Calculated properties

amorphous Si3N4 with surface densities of 4.3 NH2 and 4.3 NH per nm², HfCl4 adsorbed, 1.16 nm² of surface per supercell
functional: transition-state theory on ωB97M-V//r²SCAN+rVV10
remark: not checked against measurements; one patch of a glass that a learned potential made; the slab has a lower form
Arrhenius activation energy of molecular desorption (250 °C): 2.18 eV
log10 of the rate constant of molecular desorption in s⁻¹ (150 °C): -8.2
log10 of the rate constant of molecular desorption in s⁻¹ (250 °C): -3.2
log10 of the rate constant of molecular desorption in s⁻¹ (350 °C): 0.1
log10 of the rate constant of molecular desorption in s⁻¹ (450 °C): 2.5